DFT results

Q: What does rev-vdW-DF2 give for Mo in place of one Si atom 3.1 Å below the Si-terminated C54-TiSi2(111) surface (axes a < b < c) (remark: the clean surface is partly reconstructed)?
A: The Mo height above the topmost atoms of the clean surface is -2.97 Å, the deviation of the molybdenum atom from the regular lattice position is 0.25 Å, the Mo–Ti nearest-neighbour distance is 2.59 Å, the Mo–Si nearest-neighbour distance is 2.61 Å, the net charge on molybdenum (Bader partitioning) is -0.14 e and the largest atomic displacement in the host lattice is 0.17 Å.

Q: What does rev-vdW-DF2 give for Mo in place of one Pt atom 2.3 Å below the Pt(111) surface?
A: The Mo height above the topmost atoms of the clean surface is -2.23 Å, the deviation of the molybdenum atom from the regular lattice position is 0.07 Å, the Mo–Pt nearest-neighbour distance is 2.72 Å, the net charge on molybdenum (Bader partitioning) is 1.26 e and the largest atomic displacement in the host lattice is 0.06 Å.